Ga2AlSb3 (Imm2) / DFT (PBE) / atomic volume 30 Å³/atom